DFT results

[LAK] NiFe7 (No. 65), on the lattice of NiCu7: DOS near E_F (about ±0.2 eV) = 0.672 states/eV per atom, electron spin polarization in an energy window around E_F = -66.31 %, highest spin moment of any atom = 2.915 μB
[r2SCAN+rVV10] gallium(II) selenide (GaSe) (No. 225): DOS near E_F (about ±0.2 eV) = 0.394 states/eV per atom, ⟨v_F⟩ = 10.10 10⁵ m/s
[DFT-r2SCAN] Zr5C2N3 (No. 166), +3% biaxial strain in the (0001) plane: DOS near E_F (about ±0.2 eV) = 0.248 states/eV per atom, ΔE vs. the undeformed cell = 34.87 meV/atom, mean biaxial stress (tension positive) = 14.40 GPa
[DFT-r2SCAN] AgAl3 (No. 166), on the lattice of NiAl3 (remark: doubtful): DOS near E_F (about ±0.2 eV) = 0.384 states/eV per atom
[vdW-DF-cx] TaVS5 (No. 38): DOS near E_F (about ±0.2 eV) = 0.554 states/eV per atom, electron spin polarization in an energy window around E_F = 32.80 %, highest spin moment of any atom = 0.808 μB
[DFT (LDA)] FeCoNi (P3m1): DOS near E_F (about ±0.2 eV) = 1.279 states/eV per atom, ⟨v_F⟩ = 2.441 10⁵ m/s, electron spin polarization in an energy window around E_F = -57.06 %, highest spin moment of any atom = 2.276 μB
[RPBE] RuCoSi4 (No. 166): DOS near E_F (about ±0.2 eV) = 0.354 states/eV per atom
[DFT-r2SCAN] Sn2CGe (No. 25): DOS near E_F (about ±0.2 eV) = 0.283 states/eV per atom, ⟨v_F⟩ = 7.977 10⁵ m/s
[DFT-r2SCAN] ordered Hf0.75Zr0.25 (No. 25), -1.2% biaxial strain in the (010) plane: DOS near E_F (about ±0.2 eV) = 0.690 states/eV per atom, ⟨v_F⟩ = 3.760 10⁵ m/s
[LDA (VWN)] α-stannous oxide, -0.8% biaxial strain in the (100) plane: DOS near E_F (about ±0.2 eV) = 0.034 states/eV per atom
[PBE+D3(BJ)] AlB2N2P (No. 44), -2.4% biaxial strain in the (001) plane: DOS near E_F (about ±0.2 eV) = 0.097 states/eV per atom
[DFT-PBE] ZrNbSi2 (No. 47), at 5 GPa: DOS near E_F (about ±0.2 eV) = 0.556 states/eV per atom
[DFT-PBE] HfPt5 (F-43m), at 10 GPa: DOS near E_F (about ±0.2 eV) = 0.521 states/eV per atom
[DFT-PBEsol] TlTiOSe (Pmm2): DOS near E_F (about ±0.2 eV) = 0.557 states/eV per atom, ⟨v_F⟩ = 3.112 10⁵ m/s, electron spin polarization in an energy window around E_F = 15.55 %, highest spin moment of any atom = 0.149 μB
[LAK] InTe (Fm-3m): DOS near E_F (about ±0.2 eV) = 0.518 states/eV per atom
[DFT-PBEsol] L12 lanthanum tristannide (No. 221), +2.25% uniaxial strain along [001] (remark: doubtful): DOS near E_F (about ±0.2 eV) = 0.602 states/eV per atom, ⟨v_F⟩ = 6.042 10⁵ m/s